DFT results

Task: estimate the GGA-PBE result for ordered SrZr0.5Ti0.5O3 (#123) (at 3 GPa).
Answer: calculated E_g^dir 2.466 eV

Q: What does optB88-vdW give for ordered Mg0.375Zn0.625S0.875Se0.125 (#156)?
A: The calculated E_g^dir is 1.723 eV.